DFT results

| Compound | Space group | Case | Theory | Result |
|---|---|---|---|---|
| PtAg3(110) surface | Pm-3m, cubic | - | r2SCAN | surface energy 1.26 J/m2 |
| SrLaMgTaO6 | Pc | - | r2SCAN | electronic permittivity by r2SCAN 4.18 |
| Gd3CdAlS7 | P63 | temperature: 300 | Boltzmann equation in the hybrid HSE06 | mean width of the phonons, as a share of their frequency, at 300 K by the Boltzmann equation in HSE06 2.75 %; share of the lattice thermal conductivity that is tunnelling between modes at 300 K by the Boltzmann equation in HSE06 17.45 % |
| Ir2AgGa | P4/mmm, tetragonal | - | r2SCAN | spin polarisation of the current, negative for the minority spin 0.00 %; lowest plasma frequency of any direction 5.03 eV; highest plasma frequency of any direction 7.20 eV; resistivity times mean free path 8.1 10⁻¹⁶ Ω m²; resistivity times mean free path, along the best axis 6.8 10⁻¹⁶ Ω m²; resistivity times mean free path, along the worst axis 13.5 10⁻¹⁶ Ω m² |